monoclinic HfO2 (space group P21/c), Rh on Hf's site, charge -2, spin 1/2, about C1 symmetry, nucleus: O with 2 Hf at 1.99 to 2.09 Å and 1 Rh at 2.02 Å, 2.02 Å from the atom with the most spin | HSE06 hybrid DFT | isotropic ¹⁷O hyperfine coupling a: -3.67 MHz | axial ¹⁷O hyperfine coupling b (A∥ = a + 2b): -0.62 MHz | quadrupole coupling eQVzz/h of ¹⁷O: -3.28 MHz | field-gradient asymmetry η: 0.29 | net spin on the atom (in its Voronoi cell): -0.001 electrons | net p spin on the atom (in its PAW sphere): -0.001 electrons